DFT results

compound, space group, method, result
hexagonal Cr₄InAlC₂, P6̄m2, r2SCAN, wavelength of the dip in R(λ) 450 nm; minimum reflectance of the dip 43 %
monoclinic Sc₆SnBi₂Te₃, C2/m, r2SCAN+rVV10, Te-5p N(E_F) per eV per Te atom 0.055